* monoclinic AgVO3 in C2/c, Ta_V, 1/8 substitution: HSE06 hybrid DFT substitution energy -0.9 eV
* monoclinic Zn3SbI3 in Pm, Ge_Sb, 1/4 substitution: r²SCAN+SOC (remark: doubtful: it includes the strain energy of another functional's geometry) substitution energy 1.2 eV
* TbAl2 in Fd-3m, In substituting for Al, 1 in 16: DFT (PBEsol) substitution energy 0.3 eV
* A15 V3Sn in Pm-3n, Ti_V, 1/24 substitution: HSE06 hybrid DFT substitution energy 0.0 eV
* V3Ag2 in I4/mmm, Fe substituting for V (8-fold site), 1 in 15: PET-OMat-S (machine-learned potential) substitution energy 0.1 eV
* trigonal In2Al4As5Sb in P3m1, Ge_Al (site 2 of 4), 1/16 substitution: HSE06 hybrid DFT (remark: doubtful: it includes the strain energy of another functional's geometry) substitution energy 1.8 eV
* rhombohedral LaY3O6 in R3, Lu_La, 1/4 substitution: MACE-MPA-0 (machine-learned potential) substitution energy -0.5 eV
* monoclinic Ba4SiCl4 in C2/m, K_Ba (next to 4 Cl and 2 Si), 1/12 substitution: HSE06 hybrid DFT (remark: doubtful: it includes the strain energy of another functional's geometry) substitution energy 1.3 eV
* monoclinic KReO4 in C2/c, Sr_K, 1/4 substitution: r2SCAN meta-GGA (remark: doubtful) substitution energy -1.5 eV
* monoclinic Ti7CuAl6 in P2/m, Mo_Ti (site 2 of 4), 1/14 substitution: DFT (PBEsol) substitution energy 0.4 eV
* IrIn3 in P42/mnm, Al substituting for In (8-fold site), 1 in 24: r²SCAN+SOC (remark: doubtful: it includes the strain energy of another functional's geometry) substitution energy -0.3 eV
* Ti2NbAl9 in I4/mmm, Hf substituting for Ti, 1 in 8: HSE06 hybrid DFT (remark: doubtful: it includes the strain energy of another functional's geometry) substitution energy 0.1 eV